Simulation summary

[r2SCANh, of the electrons alone, at long wavelengths] dolomite-type BaSn(BO₃)₂: birefringence = 0.094, refractive index n = 1.719
[r2SCAN+rVV10] Rh2O3(II)-type Al₂O₃: bulk elastic modulus = 260 GPa; vs measured: Al2O3 (phase not stated): bulk modulus = 252.1 GPa (adiabatic, ultrasonic)
[DFT (r2SCAN)] Ca1 O3 Si1 (space group C2/c): enthalpy of formation = -3.23 eV atom⁻¹; vs measured: Ca1 O3 Si1 (α (cyclowollastonite), P-1): formation enthalpy = -1628.4 kJ/mol (298.15 K)
[r2SCAN+U] Cr1 Cu1 O4 (space group P1̄): volume per atom = 12.5 Å³/atom